Computed values

crystal; symmetry; system; method; wavenumber of the lowest-lying optical phonon at the Brillouin zone centre (negative if imaginary) [cm⁻¹]
fluorite-type PtAl2; Fm-3m; -1.2% uniaxial strain along [111]; MEAM (force field); 340.6